Si0.5Ge0.5(100)-(2×1):H with one H per dimer atom, surface Si atom (bonded to H, Si and Ge, and to Si of the adsorbate; 0.1 Å above the adsorbate-free surface's top heavy atom) beside reacted SiF2 (inserted into a surface Ge-Si bond), 0.82 nm⁻² coverage; r²SCAN+rVV10 (remark: one random arrangement of the alloy; other products may be lower); internuclear distance of the silicon-hydrogen bond 1.50 Å; Si-Si bond distance 2.35 Å; internuclear distance of the silicon-germanium bond 2.40 Å; surface–adsorbate Si–Si bond distance 2.34 Å